Computed values

Formula  Space group  System  Method  Near-Fermi-level density of states (DOS, window half-width ≈ 0.4 eV) [states/eV per atom]  Largest local spin magnetic moment μ_spin [μB]
CoPdSi  P4/nmm  Ga_{Si}, 1 in 8  r2SCAN+rVV10  0.518  1.368